First-principles data

crystal	system	theory	remark	result
Co in place of Ti at the interface of C54-TiSi2(010) on Si(001)	1.35×10¹⁴ per cm²	DFT-r2SCAN	another sort of site lies lower; an idealized interface; this method failed its lab check	change in n-type Schottky barrier height (doped − undoped) 0.11 eV
pyrite-type PdSb2(100)/zircon-type TbVO4(110) stack	-	r2SCAN+rVV10	this method failed a lab check: work of separation	ideal work of separation (W_sep) 0.31 J m⁻²
hexagonal Zr3Al3C5(0001)/hexagonal AuSn(0001) stack	-	r2SCAN+rVV10	-	ideal work of separation (W_sep) 2.21 J m⁻²; shortest interatomic distance across the interface 2.39 Å; ΔΦ (film relative to the substrate) -1.19 eV
chalcopyrite CuBS2(110)/tetragonal XeF2(110) stack	-	r2SCAN+rVV10	-	ideal work of separation (W_sep) 0.21 J m⁻²; shortest interatomic distance across the interface 2.28 Å; interfacial dipole 0.31 eV
TaAl3 on In2AsP(001)	-	DFT-r2SCAN	-	specific interfacial energy 0.68 J m⁻²
Fddd Sc2S3(001) on Fm-3m MgO(100)	-	r2SCAN+rVV10 with HSE06 band edges	-	valence band lineup (film measured from the substrate) 1.86 eV; conduction band lineup (film measured from the substrate) -2.90 eV
largely disordered AlHf/a-ZrO2, with 4.5 interfacial O atoms per nm²	-	r2SCAN with HSE06 band edges	a learned potential made the glass; doubtful	E_F − E_v at the interface 4.322 eV
tetragonal SnO(001)/β-In2S3(001) stack	-	r2SCAN+rVV10	-	ideal work of separation (W_sep) 0.54 J m⁻²; shortest interatomic distance across the interface 2.96 Å; interfacial dipole -0.92 eV